Simulation summary

With optB88-vdW, we obtain for Sn3Ge3S2Se2Te2 (space group #8) (remark: doubtful: the cell and its end members may not have kept one structure) a ΔH_mix relative to Ge3SSeTe (Cm) and Sn3SSeTe (Cm) of 14.70 meV/atom.